Computed values

According to LAK on r2SCAN geometries, an H atom (neighbours Ga at 1.65 Å (which has 3 O), Zn at 1.71 Å (3 O); nearest O at 2.62 and 2.77 Å) at an O vacancy holding one H (charge +1; as H on metal; the missing O was bonded to 1 In, 1 Ga and 2 Zn; nearest metals Ga at 1.9 Å, Zn at 2.1 Å, Zn at 2.5 Å, In at 2.6 Å and Ga at 3.5 Å) in amorphous InGaZnO4 (cooled at 3 K/ps) (remark: such values missed their lab check, which had only other elements; a learned potential made the glass) has a C_Q (e²qQ/h) of ²H of 0.077 MHz and an EFG asymmetry parameter η of 0.30. According to r2SCAN+rVV10, a bilayer of H-MoSTe (S-Mo-Te from the bottom) on WSe2 midway between AbA BcB and AbA CaC stacking (sites lettered from the bottom, anions in capitals, strained to a common lattice) (remark: not checked against measurements) has an energy measured from that of the AbA BcB registry of 20.35 meV per unit cell, a d_int (distance between the layers' facing atomic planes) of 3.237 Å and an electrostatic potential of the top vacuum region relative to the bottom one of 1415.2 mV. At the r2SCAN+rVV10 level, a supported Cu3 cluster on CH₃-modified SiO₂(101) (α-cristobalite phase, Si-CH₃ density 4.9 nm⁻²) (unreacted with the surface) (remark: this method missed its lab check; the flat form isn't level) shows an energy of the heaped or upright form less the flat-lying form of -0.30 eV. At the PBE0-D3(BJ) on r2SCAN+rVV10 geometries level, the reaction Si-CH3 + H2S → Si-SH + CH4 of one molecule with one Si-CH3 bond in hydrogenated amorphous silicon carbonitride (SiCN:H) with 39% H (modelled as Si36N22C28H54) (at one 1.87 Å bond picked as typical, with the attacked Si bonded to 1 H and 3 C, and the leaving C to 3 H and 1 Si at angles of 105°, 113° and 114° to the bond) (remark: barely checked against measurements; the glass is a bond-switching model; probably about 0.2 eV too low, to judge by coupled cluster on molecules; the highest of 2 saddles) shows an E_TS (vs. free gas + empty glass) of 1.97 eV and an activation barrier ΔE‡ referenced to the molecule's most stable precursor state at the bond of 2.35 eV. According to HSE06 on r2SCAN geometries, a Ga atom (neighbours O at 1.85, 1.87 and 1.89 Å; H at 1.54 Å; nearest metal Ga at 3.02 Å; 1.54 Å from the defect) at interstitial H (charge -1; as H on metal; nearest metals Ga at 1.5 Å, Ga at 1.8 Å, Ga at 3.0 Å, Ga at 3.1 Å and Ga at 3.2 Å) in a-GaZnO (Ga:Zn = 5:1) (remark: such values missed their lab check; a learned potential made the glass; usually not the lowest form at this charge) has a ⁷¹Ga quadrupole coupling C_Q (eQV_zz/h) of -16.4 MHz and an EFG asymmetry parameter η of 0.32. According to B2GP-PLYP-D3(BJ)//ωB97X-D3(BJ), gaseous InCl2(OEt) (name: dichloro(ethoxo)indium) (remark: not checked against measurements; the ion is at best metastable) has an adiabatic ionization potential of 9.48 eV. According to LDA on r2SCAN+rVV10 geometries, a free-standing (10-10) film of 8 cation layers cut from α (corundum, R-3c) Al2O3 (indexed on a 4.8 × 4.8 × 13.0 Å cell, 2×1 cell, bare, doped with 2 Mg for Al and 1 O vacancy per 123 Å² cell, dopants in the outermost cation layer) (remark: not checked against measurements) has a solution energy (taking up rock-salt MgO and giving off corundum) of -0.102 eV per Mg and a change in vacuum-level offset upon doping (face nearer the dopants minus far face) of -0.76 eV. At the r2SCAN+rVV10 level, the reaction O-[C3H7Cl2Si]* + MoCl5 → O-MoCl4* + [C3H7Cl2Si]Cl at a full inhibitor layer of trichloro(propyl)silane (bound by Si(nPr)Cl3 + H* → SiC3H7Cl2* + HCl; 2.7 per nm²), less one molecule per cell, on a-Al₂O₃ (7.2 OH/nm²) (1.11 nm² cell) (remark: an unconfirmed saddle; one patch of a glass that a learned potential made; the slab has a lower form) shows a q_B(reacting O, TS) from Bader charge analysis of -1.27 e, a q_B(reacting Si, TS) from Bader charge analysis of 2.94 e, a q_B(reacting Mo, TS) from Bader charge analysis of 2.24 e and a q_B(reacting Cl, TS) from Bader charge analysis of -0.65 e.